DFT (r2SCAN) predicts that SrCaLaSbO6 in Pc, #7 (at 300 K) has an ω at 50% κph accumulation of 49 1/cm and an ω at 90% κph accumulation of 120 1/cm. r2SCAN+rVV10 predicts that Sr4SeS3 in P4/mmm, #123 (at 600 K) has an ω at 50% κph accumulation of 59 1/cm and an ω at 90% κph accumulation of 128 1/cm.